First-principles data

Compound; System; Method; sum of net atomic Bader charges over the adsorbate [e]; Adsorbate-induced work function change, one adsorbate per 0.93 nm² [eV]; Upper end of the adsorbate's harmonic vibrational spectrum [cm⁻¹]
Al(acac)(CH3) adsorbed on Ru(10-11); acac: acetylacetonate; rev-vdW-DF2; -0.08; -0.80; 3065